Relaxed structures from a DFT study of these cases:
- W on Ga's site with added H near the interface of amorphous HfO2 on amorphous InGaZnO4
- W on Ga's site near the interface of amorphous HfO2 on amorphous InGaZnO4

They can include metastable forms and reference structures, such as a clean host or a free molecule. Learned potentials proposed many of the starting structures, and made any amorphous part.

A periodic cell (Ga19HHf40In20O160WZn20, charge -4), relaxed in r2SCAN:
261
Lattice="11 0 0 0 11 0 0 0 26.3517" pbc="T T T"
O 7.927 1.082 0.023
O 6.07 8.395 0.074
In 1.749 9.316 0.226
O 4.39 5.712 0.31
O 5.19 0.103 0.431
O 3.468 8.262 0.595
Ga 0.856 4.303 0.715
O 10.352 5.538 0.798
In 9.614 2.099 0.937
Zn 5.248 2.039 1.048
O 0.285 7.9 1.105
O 7.621 9.81 1.489
O 7.214 5.421 1.646
Zn 6.971 7.469 1.585
In 4.88 9.57 1.787
In 9.7 9.551 1.846
O 0.762 10.26 1.821
O 0.689 2.752 1.903
In 1.908 1.024 1.956
O 1.835 5.314 1.983
Zn 7.312 0.616 2.115
In 3.663 6.567 2.084
Ga 9.018 5.495 2.196
O 8.816 7.463 2.186
O 3.678 2.141 2.274
O 6.672 2.427 2.342
Ga 0.718 6.757 2.501
O 9.326 0.751 2.593
O 9.257 3.633 2.616
O 5.338 7.759 2.754
O 3.208 10.402 2.789
Zn 6.315 4.215 3.013
Zn 3.153 3.799 3.099
O 2.079 7.798 3.106
O 4.623 5.046 3.249
O 5.862 10.828 3.353
O 10.467 5.922 3.586
Ga 1.647 9.574 3.586
Zn 4.242 0.85 3.769
In 0.14 3.808 3.76
Zn 8.232 2.472 3.946
O 10.31 9.234 3.899
O 1.205 0.532 4.078
O 7.698 5.933 4.413
In 9.074 7.577 4.482
In 10.172 0.307 4.599
O 1.983 3.866 4.61
In 5.65 7.096 4.719
Ga 6.814 10.323 4.83
O 7.226 8.577 4.87
O 6.853 3.358 4.99
O 8.145 0.674 5.117
O 3.562 6.57 5.142
O 10.169 2.595 5.15
O 1.973 9.296 5.444
O 3.799 1.247 5.538
In 3.702 4.545 5.818
Ga 7.294 4.888 5.896
In 1.94 0.554 6.13
Zn 5.218 2.497 6.112
Ga 2.927 7.891 6.194
O 6.05 -0.001 6.342
O 5.819 5.846 6.42
O 9.908 7.489 6.428
O 10.935 10.738 6.512
O 4.658 8.522 6.648
Zn 0.335 8.799 6.795
Ga 10.588 3.027 6.918
Ga 7.655 0.96 7.008
O 0.068 4.75 7.336
O 8.32 4.943 7.439
Ga 4.766 10.218 7.39
O 1.738 7.444 7.523
O 0.943 1.919 7.632
Ga 9.782 6.08 7.553
O 6.432 2.244 7.659
O 9.129 2.191 7.735
O 3.012 10.686 7.745
Zn 5.65 7.219 7.775
O 3 4.338 7.874
O 8.463 10.548 7.869
Zn 1.642 5.658 8.225
In 10.295 0.41 8.481
O 7.196 7.596 8.843
Zn 2.114 2.702 8.944
In 7.733 3.473 8.926
O 0.536 9.528 8.885
O 5.536 10.44 9.03
O 4.484 6.474 9.174
O 10.328 6.581 9.309
Ga 2.314 10.008 9.304
Zn 5.482 1.346 9.429
Ga 4.215 4.563 9.359
In 7.517 9.536 9.499
O 4.001 2.643 9.597
O 6.076 4.591 9.998
O 3.58 8.854 9.971
Ga 10.98 8.2 10.052
O 2.452 5.374 10.221
O 9.965 0.996 10.441
O 6.976 2.157 10.358
O 2.161 0.311 10.524
In 6.333 6.657 10.543
Ga 3.214 7.096 10.536
O 9.026 3.974 10.553
O 1.407 2.8 10.822
Ga 9.611 5.687 10.8
O 9.538 8.902 10.877
O 1.446 7.78 11.148
Ga 4.722 9.79 11.168
In 8.008 0.545 11.264
Zn 0.587 0.933 11.438
O 6.271 8.707 11.378
O 5.067 0.553 11.485
In 3.39 1.776 11.526
Ga 1.738 4.396 11.734
O 8.166 6.429 11.658
Zn 6.567 3.385 11.771
O 10.976 5.209 11.927
O 4.586 6.665 11.865
H 10.639 9.653 11.97
O 3.55 3.793 12.197
In 9.701 3.197 12.453
In 8.439 8.457 12.618
O 3.776 9.176 12.74
O 0.274 9.922 12.682
O 7.836 2.131 12.9
Ga 4.234 5.253 12.99
W 1.268 8.076 13.141
O 10.746 1.558 13.188
O 6.108 4.563 13.209
O 2.307 6.138 13.192
O 8.159 10.534 13.193
Zn 5.366 8.119 13.316
O 2.682 1.038 13.366
O 10.433 7.534 13.397
O 1.134 3.803 13.553
Zn 7.713 5.799 13.683
O 7.108 7.608 13.915
Zn 10.091 10.809 13.93
O 9.325 4.627 13.981
Hf 0.309 5.715 14.07
Zn 3.296 10.357 14.161
Hf 1.42 2.08 14.465
Hf 7.416 0.996 14.653
O 4.312 5.563 14.838
O 1.792 9.033 14.814
O 5.654 2.276 15.08
Hf 2.875 7.145 15.148
O 4.613 8.289 15.214
Hf 5.715 4.271 15.37
O 8.925 10.919 15.546
O 0.627 0.358 15.552
O 8.442 2.419 15.716
O 7.348 5.293 15.746
O 6.054 10.858 15.72
O 2.873 2.626 15.845
O 1.689 5.581 15.842
O 0.082 2.848 15.923
O 10.244 6.054 15.877
O 3.358 10.77 16.074
Hf 9.219 4.328 16.152
Hf 4.52 1.304 16.516
Hf 10.004 1.217 16.605
Hf 5.766 9.034 16.662
Hf 1.27 9.773 16.734
O 7.483 8.112 16.896
O 2.341 7.86 17.131
O 10.763 8.308 17.116
O 5.421 4.285 17.333
Hf 1.78 3.419 17.431
Hf 0.611 6.457 17.385
O 10.9 4.381 17.645
O 5.064 7.418 17.849
O 8.339 4.641 17.948
O 10.486 10.649 17.867
O 5.862 1.491 18.038
Hf 6.743 6.12 18.055
Hf 9.01 8.803 18.104
O 9.309 2.011 18.332
O 3.48 2.326 18.261
O 2.26 10.302 18.35
O 2.134 5.182 18.549
O 5.105 9.929 18.482
O 1.034 2.031 18.624
O 7.963 10.454 18.589
Hf 3.54 8.52 18.959
Hf 5.243 3.253 19.132
O 8.118 7.207 19.137
Hf 9.833 3.814 19.272
O 10.605 6.177 19.283
O 5.838 5.343 19.648
Hf 6.3 0.258 19.715
Hf 9.65 0.457 19.66
Hf 2.553 0.892 19.656
O 1.666 7.821 19.691
O 9.962 8.94 19.961
O 6.857 2.551 20.166
Hf 1.389 5.802 20.336
O 4.564 1.293 20.359
O 8.634 4.817 20.495
O 0.507 0.205 20.598
O 4.266 7.624 20.608
O 2.997 9.963 20.601
O 0.428 4.073 20.71
O 9.684 2.252 20.772
O 4.17 3.856 20.756
Hf 9.266 6.726 20.843
O 8.091 0.212 20.946
Hf 0.789 9.156 21.018
O 2.274 2.027 21.372
O 5.988 9.92 21.416
Hf 4.691 5.748 21.532
Hf 7.595 3.561 21.733
O 0.153 7.046 21.73
O 7.924 7.839 21.831
Hf 0.384 2.286 21.87
O 2.56 5.965 21.945
O 6.524 5.218 22.231
Hf 4.18 9.252 22.217
Hf 4.148 2.355 22.288
Hf 7.902 9.786 22.382
O 10.08 9.564 22.539
O 2.072 8.717 22.584
O 4.05 0.254 22.813
O 8.956 5.595 22.815
O 6.188 2.459 22.865
O 5.091 7.398 23.036
O 8.772 2.864 23.248
O 4.158 4.303 23.166
O 0.606 0.826 23.424
Hf 1.525 6.98 23.417
O 0.443 3.424 23.51
Hf 7.28 6.717 23.525
O 8.529 0.103 24
O 7.252 8.767 24.09
O 3.27 2.141 24.266
Hf 9.684 4.444 24.354
Hf 10.414 10.406 24.359
O 6.14 0.325 24.541
O 3.991 9.291 24.459
Hf 7.347 2.007 24.563
O 0.105 6.034 24.571
O 2.958 6.358 24.64
O 5.929 5.853 24.823
Hf 4.143 0.263 24.852
O 0.624 8.632 24.869
Hf 1.202 2.047 24.989
Hf 3.971 4.334 25.129
O 8.522 6.386 25.19
Hf 4.61 7.422 25.241
O 8.162 3.682 25.517
O 5.524 3.067 25.74
Hf 7.282 10.038 25.775
O 10.824 0.758 25.892
O 10.708 3.293 25.884
Hf 10.173 7.267 25.874
O 9.316 9.247 25.892
O 2.228 3.698 25.966
O 2.404 0.397 26.088
Zn 6.747 4.799 26.256

A periodic cell (Ga19HHf40In20O160WZn20, charge -3, net moment 1 μB), relaxed in r2SCAN:
261
Lattice="11 0 0 0 11 0 0 0 26.3517" pbc="T T T"
O 7.936 1.072 0.019
O 6.077 8.389 0.069
In 1.75 9.312 0.235
O 4.39 5.704 0.316
O 5.191 0.1 0.436
O 3.471 8.261 0.597
Ga 0.86 4.301 0.716
O 10.353 5.532 0.795
In 9.616 2.096 0.939
Zn 5.249 2.035 1.052
O 0.287 7.895 1.109
O 7.621 9.807 1.49
O 7.214 5.416 1.642
Zn 6.971 7.462 1.583
In 9.7 9.55 1.849
In 4.884 9.571 1.794
O 0.764 10.259 1.828
O 0.69 2.749 1.901
In 1.913 1.026 1.96
O 1.834 5.312 1.992
Zn 7.313 0.61 2.123
In 3.658 6.568 2.082
Ga 9.018 5.491 2.195
O 8.816 7.459 2.183
O 3.682 2.148 2.285
O 6.676 2.425 2.341
Ga 0.718 6.758 2.511
O 9.326 0.747 2.591
O 9.257 3.63 2.612
O 5.335 7.756 2.748
O 3.212 10.406 2.792
Zn 6.31 4.214 3.003
Zn 3.157 3.806 3.11
O 2.08 7.8 3.112
O 4.627 5.062 3.272
O 5.865 10.826 3.364
O 10.463 5.921 3.587
Ga 1.652 9.578 3.586
Zn 4.247 0.853 3.772
In 0.142 3.809 3.752
Zn 8.226 2.474 3.942
O 10.301 9.236 3.905
O 1.208 0.538 4.078
O 7.69 5.927 4.405
In 9.06 7.578 4.476
In 10.171 0.313 4.594
O 1.979 3.86 4.617
In 5.636 7.074 4.704
Ga 6.807 10.313 4.845
O 7.207 8.564 4.876
O 6.843 3.351 4.993
O 8.139 0.672 5.116
O 10.163 2.6 5.139
O 3.546 6.577 5.166
O 1.972 9.309 5.448
O 3.822 1.22 5.554
In 3.684 4.553 5.833
Ga 7.283 4.886 5.887
In 1.945 0.555 6.126
Zn 5.208 2.513 6.11
Ga 2.918 7.906 6.211
O 5.806 5.837 6.417
O 9.898 7.509 6.425
O 6.07 10.975 6.378
O 10.935 10.758 6.511
O 4.639 8.534 6.678
Zn 0.321 8.823 6.774
Ga 10.592 3.045 6.897
Ga 7.661 0.973 6.998
O 0.063 4.769 7.318
O 8.315 4.957 7.427
Ga 4.758 10.23 7.41
Ga 9.773 6.094 7.539
O 1.72 7.487 7.545
O 0.944 1.937 7.621
O 9.134 2.211 7.723
O 6.433 2.253 7.655
Zn 5.644 7.219 7.76
O 3.01 10.719 7.772
O 2.978 4.387 7.901
O 8.483 10.57 7.87
Zn 1.609 5.7 8.234
In 10.302 0.451 8.482
O 7.212 7.573 8.804
Zn 2.134 2.728 8.895
In 7.759 3.5 8.906
O 0.531 9.576 8.896
O 5.528 10.444 9.067
O 4.487 6.502 9.2
O 10.349 6.581 9.297
Ga 2.312 10.028 9.324
Zn 5.499 1.39 9.392
Ga 4.21 4.598 9.368
In 7.552 9.511 9.449
O 4.001 2.676 9.59
O 6.071 4.601 10.012
Ga 10.95 8.227 10.008
O 3.574 8.881 10.016
O 2.427 5.441 10.248
O 7.011 2.193 10.325
O 9.93 1.019 10.455
O 9.091 3.997 10.526
In 6.343 6.664 10.522
O 2.165 0.312 10.565
Ga 3.216 7.138 10.568
O 1.404 2.796 10.781
Ga 9.639 5.715 10.812
O 9.452 8.879 10.79
Ga 4.815 9.86 11.107
In 7.944 0.541 11.237
O 1.388 7.84 11.173
O 6.335 8.709 11.312
O 5.114 0.645 11.446
Zn 0.568 0.937 11.42
In 3.391 1.797 11.508
Zn 6.521 3.377 11.74
Ga 1.702 4.372 11.671
O 8.164 6.409 11.659
H 10.426 9.715 11.842
O 0.035 5.304 11.941
O 4.581 6.692 11.896
O 3.533 3.87 12.156
In 9.594 3.163 12.417
In 8.339 8.487 12.575
O 0.081 9.948 12.56
O 3.977 9.322 12.737
O 7.77 2.127 12.9
Ga 4.334 5.244 12.982
W 1.05 8.132 13.114
O 10.747 1.623 13.179
O 6.12 4.538 13.215
O 8.086 10.55 13.186
O 2.661 1.071 13.348
Zn 5.368 8.149 13.329
O 10.241 7.611 13.414
O 2.342 6.538 13.464
O 1.251 3.913 13.564
Zn 7.746 5.805 13.684
O 7.072 7.586 13.91
Zn 10.039 10.859 13.903
O 9.363 4.61 13.953
Hf 0.292 5.75 14.072
Zn 3.301 10.382 14.117
Hf 1.41 2.136 14.438
Hf 7.368 0.969 14.652
O 1.844 8.79 14.779
O 4.302 5.459 14.855
O 5.614 2.229 15.098
O 4.676 8.232 15.28
Hf 5.762 4.206 15.391
Hf 3.052 7.054 15.363
O 0.603 0.294 15.464
O 8.881 10.901 15.534
O 8.417 2.411 15.692
O 7.382 5.256 15.711
O 6.007 10.819 15.725
O 2.851 2.586 15.861
O 0.077 2.814 15.918
O 1.69 5.574 15.899
O 10.244 6.051 15.87
O 3.275 10.729 16.025
Hf 9.234 4.303 16.142
Hf 4.48 1.247 16.53
Hf 9.987 1.183 16.576
Hf 5.835 9.008 16.718
Hf 1.29 9.784 16.718
O 7.52 8.038 16.918
O 10.789 8.294 17.114
O 2.375 7.867 17.168
O 5.441 4.277 17.337
Hf 1.776 3.404 17.45
Hf 0.591 6.439 17.419
O 10.895 4.368 17.639
O 5.069 7.384 17.846
O 10.522 10.645 17.827
O 8.347 4.618 17.935
O 5.846 1.468 18.026
Hf 6.773 6.092 18.087
Hf 9.036 8.769 18.122
O 9.31 1.974 18.309
O 3.473 2.307 18.265
O 2.26 10.315 18.338
O 5.111 9.912 18.478
O 2.132 5.17 18.563
O 7.964 10.415 18.552
O 1.022 2.047 18.66
Hf 3.547 8.518 18.99
Hf 5.242 3.228 19.137
O 8.135 7.187 19.173
Hf 9.842 3.763 19.27
O 10.602 6.176 19.292
Hf 9.684 0.416 19.649
Hf 6.32 0.255 19.722
Hf 2.554 0.882 19.678
O 5.854 5.316 19.663
O 1.67 7.811 19.699
O 9.984 9.007 19.946
O 6.859 2.513 20.158
O 4.568 1.278 20.359
Hf 1.391 5.793 20.356
O 8.635 4.767 20.484
O 0.54 0.194 20.598
O 4.279 7.607 20.615
O 3.016 9.951 20.595
O 0.412 4.072 20.718
O 9.706 2.209 20.755
O 4.18 3.84 20.761
O 8.11 0.184 20.917
Hf 9.267 6.661 20.882
Hf 0.795 9.148 21.035
O 2.279 2.03 21.382
O 6 9.916 21.412
Hf 4.696 5.731 21.549
Hf 7.584 3.54 21.737
O 0.156 7.039 21.734
O 7.947 7.824 21.834
Hf 0.386 2.275 21.88
O 2.565 5.955 21.955
O 6.533 5.205 22.238
Hf 4.195 9.244 22.231
Hf 4.151 2.343 22.3
Hf 7.921 9.773 22.376
O 10.099 9.557 22.537
O 2.089 8.707 22.586
O 4.055 0.243 22.817
O 8.964 5.583 22.805
O 6.19 2.44 22.863
O 5.104 7.39 23.041
O 8.777 2.856 23.235
O 4.166 4.295 23.171
O 0.614 0.819 23.426
Hf 1.532 6.976 23.433
O 0.448 3.417 23.512
Hf 7.282 6.713 23.534
O 8.538 0.097 23.988
O 7.263 8.762 24.084
O 3.277 2.132 24.271
Hf 9.693 4.433 24.355
Hf 10.419 10.4 24.365
O 6.145 0.317 24.546
O 4.002 9.282 24.46
Hf 7.358 1.992 24.564
O 0.107 6.027 24.572
O 2.964 6.35 24.644
O 5.932 5.845 24.83
Hf 4.148 0.255 24.861
O 0.631 8.622 24.871
Hf 1.208 2.039 24.996
Hf 3.977 4.327 25.137
O 8.529 6.374 25.182
Hf 4.615 7.415 25.251
O 8.169 3.669 25.51
O 5.53 3.06 25.743
Hf 7.287 10.03 25.777
O 10.829 0.749 25.893
O 10.712 3.286 25.883
Hf 10.176 7.26 25.878
O 9.32 9.24 25.891
O 2.233 3.692 25.97
O 2.408 0.393 26.093
Zn 6.756 4.784 26.255

A periodic cell (Ga19HHf40In20O160WZn20, charge +2), relaxed in r2SCAN:
261
Lattice="11 0 0 0 11 0 0 0 26.3517" pbc="T T T"
O 7.87 1.044 0.055
O 6.057 8.405 0.102
In 1.73 9.325 0.229
O 4.388 5.709 0.44
O 5.192 0.088 0.459
Ga 0.888 4.351 0.718
O 3.443 8.275 0.668
In 9.526 2.179 0.875
O 10.398 5.615 0.896
Zn 5.244 2.025 0.98
O 0.219 7.98 1.121
O 7.639 9.778 1.536
Zn 7 7.521 1.583
O 7.199 5.447 1.676
In 4.856 9.572 1.816
In 1.904 1.056 1.899
In 9.712 9.575 1.857
O 0.76 10.309 1.854
O 0.788 2.859 1.989
O 1.856 5.376 1.998
Zn 7.274 0.599 2.061
O 3.682 2.168 2.196
Ga 9.009 5.526 2.237
In 3.645 6.615 2.194
O 6.63 2.431 2.346
O 8.801 7.468 2.313
Ga 0.663 6.785 2.473
O 9.263 0.882 2.64
O 9.246 3.68 2.631
Zn 6.177 4.222 2.82
O 5.374 7.751 2.774
O 3.226 10.46 2.826
Zn 2.963 3.788 2.891
O 2.002 7.832 3.145
O 5.869 10.863 3.407
O 4.532 4.898 3.47
Ga 1.647 9.628 3.565
Zn 4.259 0.954 3.699
O 10.478 5.948 3.653
Zn 8.161 2.462 3.804
In 0.126 3.865 3.775
O 10.346 9.308 3.932
O 1.255 0.626 4.092
O 7.695 5.98 4.526
In 9.141 7.618 4.513
In 10.222 0.398 4.572
O 2.017 3.994 4.598
In 5.822 7.146 4.716
Ga 6.863 10.367 4.841
O 3.716 6.83 4.975
O 7.297 8.635 5.016
O 6.832 3.232 5.051
O 8.204 0.658 5.22
O 10.226 2.645 5.177
O 3.778 1.732 5.399
O 2.114 9.451 5.437
In 3.668 4.808 5.544
Ga 7.299 4.79 5.87
Zn 5.479 2.156 6.035
In 2.065 0.626 6.071
Ga 3.042 8.028 6.137
O 6.02 0.087 6.346
O 5.67 5.566 6.328
O 9.938 7.549 6.482
O 0.004 10.747 6.487
Zn 0.433 8.816 6.709
O 4.779 8.472 6.773
Ga 10.677 3.076 6.905
Ga 7.787 1 7.049
O 0.116 4.782 7.418
O 8.379 4.892 7.374
O 1.848 7.48 7.415
Ga 9.795 6.1 7.547
Ga 4.917 10.154 7.479
O 1.038 1.94 7.574
O 3.296 4.557 7.59
O 9.239 2.181 7.742
O 6.5 2.253 7.703
Zn 5.627 6.958 7.688
O 3.193 10.754 7.737
Zn 1.756 5.667 8.089
O 8.502 10.63 8.064
In 10.458 0.414 8.404
O 7.278 7.226 8.65
In 7.874 3.473 8.9
O 0.668 9.556 8.86
Zn 2.105 2.348 9.069
In 7.628 9.163 9.149
O 5.784 10.377 9.079
Ga 4.278 4.57 9.206
O 4.591 6.481 9.284
O 10.323 6.657 9.31
Ga 2.433 10.053 9.285
Zn 5.551 1.446 9.352
O 3.97 2.746 9.519
O 6.14 4.474 9.986
Ga 10.896 8.327 9.973
O 2.397 5.538 10.13
O 3.627 8.969 10.192
O 2.18 0.538 10.277
O 7.232 1.99 10.255
O 10.122 0.9 10.373
In 6.406 6.557 10.517
O 9.119 3.96 10.557
Ga 3.28 7.163 10.554
O 9.318 9.031 10.574
Ga 9.706 5.68 10.766
O 1.377 2.837 10.855
O 6.596 8.74 11.013
Ga 5.087 9.942 11.065
O 5.088 0.801 11.182
O 1.302 7.927 11.181
In 8.337 0.658 11.312
Zn 0.694 0.912 11.481
In 3.42 1.923 11.533
Ga 1.715 4.465 11.597
O 8.237 6.399 11.603
Zn 6.671 3.27 11.688
O 0.041 5.248 11.952
O 4.608 6.822 11.96
O 3.489 4 12.118
In 8.358 8.443 12.394
In 9.763 3.236 12.466
O 0.355 10.022 12.658
H 2.745 8.979 12.839
O 7.856 2.11 12.896
Ga 4.492 5.25 12.916
O 4.936 9.841 12.909
W 1.048 8.426 13.044
O 8.267 10.474 12.976
O 10.738 1.563 13.12
O 6.184 4.492 13.131
O 2.608 1.05 13.238
O 10.476 7.453 13.338
O 2.015 6.655 13.493
Zn 5.495 8.166 13.518
O 1.176 3.83 13.61
Zn 7.765 5.749 13.729
O 7.236 7.57 13.846
Zn 10.053 10.868 13.922
O 9.385 4.588 13.989
Zn 3.511 10.423 14.002
Hf 0.284 5.57 14.184
Hf 1.398 2.026 14.512
Hf 7.274 1.002 14.667
O 4.264 5.502 14.753
O 1.532 8.69 14.848
O 5.53 2.23 15.099
O 4.606 8.229 15.272
O 0.509 0.266 15.441
Hf 5.665 4.208 15.443
Hf 2.973 7.065 15.363
O 8.789 10.908 15.436
O 8.278 2.394 15.732
O 7.33 5.196 15.661
O 5.963 10.815 15.745
O 2.796 2.575 15.87
O 10.964 2.772 15.885
O 1.655 5.559 15.883
O 10.209 6 15.887
O 3.182 10.729 15.89
Hf 9.155 4.264 16.224
Hf 4.422 1.2 16.556
Hf 9.877 1.163 16.583
Hf 5.791 9.002 16.776
Hf 1.206 9.775 16.763
O 7.465 8.022 16.946
O 2.333 7.854 17.149
O 10.736 8.256 17.172
O 5.363 4.295 17.353
Hf 1.736 3.381 17.509
Hf 0.549 6.415 17.488
O 10.849 4.338 17.647
O 10.483 10.642 17.805
O 5.014 7.38 17.857
O 5.792 1.463 18.024
O 8.278 4.639 17.969
Hf 6.719 6.106 18.177
Hf 8.982 8.745 18.177
O 9.277 1.992 18.308
O 3.425 2.288 18.271
O 2.26 10.33 18.305
O 5.059 9.918 18.473
O 7.933 10.421 18.541
O 2.078 5.163 18.575
O 0.977 2.035 18.697
Hf 3.501 8.502 19.027
Hf 5.183 3.205 19.163
O 8.084 7.189 19.232
Hf 9.822 3.771 19.328
O 10.553 6.136 19.323
Hf 6.291 0.261 19.749
Hf 9.655 0.415 19.663
Hf 2.524 0.86 19.712
O 5.813 5.295 19.713
O 1.617 7.794 19.684
O 9.949 9.023 19.967
O 6.812 2.483 20.153
O 4.527 1.272 20.367
Hf 1.364 5.787 20.407
O 8.607 4.76 20.544
O 0.51 0.183 20.613
O 4.238 7.592 20.64
O 2.973 9.931 20.595
O 0.392 4.059 20.744
O 9.676 2.199 20.771
O 4.144 3.827 20.796
O 8.084 0.179 20.92
Hf 9.235 6.658 20.951
Hf 0.757 9.139 21.069
O 2.249 2.019 21.399
O 5.966 9.92 21.419
Hf 4.663 5.718 21.604
Hf 7.505 3.519 21.74
O 0.141 7.035 21.754
Hf 0.361 2.247 21.894
O 7.897 7.83 21.86
O 2.537 5.943 22
Hf 4.107 2.336 22.332
O 6.51 5.199 22.285
Hf 4.165 9.226 22.253
Hf 7.884 9.78 22.393
O 2.071 8.694 22.598
O 10.07 9.559 22.562
O 4.013 0.219 22.832
O 6.141 2.408 22.871
O 8.957 5.655 22.868
O 5.081 7.386 23.079
O 4.145 4.293 23.214
O 8.689 2.91 23.264
O 0.6 0.821 23.453
O 0.395 3.406 23.53
Hf 1.525 6.974 23.477
Hf 7.242 6.725 23.564
O 8.509 0.116 24.005
O 7.248 8.761 24.111
O 3.257 2.116 24.295
Hf 9.688 4.42 24.357
Hf 10.388 10.424 24.378
O 3.952 9.262 24.503
O 6.115 0.298 24.553
Hf 7.292 1.994 24.587
O 0.086 6.024 24.604
O 2.947 6.345 24.712
Hf 4.119 0.238 24.863
O 5.885 5.838 24.879
O 0.609 8.627 24.882
Hf 1.201 2.065 25.009
Hf 4.011 4.35 25.184
O 8.479 6.337 25.274
Hf 4.578 7.423 25.317
O 8.252 3.588 25.638
O 5.578 3.056 25.71
Hf 7.266 10.024 25.786
O 10.786 0.811 25.921
O 10.753 3.354 25.93
Hf 10.15 7.276 25.875
O 9.297 9.252 25.903
O 2.27 3.69 26.012
O 2.379 0.39 26.111
Zn 6.89 4.859 26.222
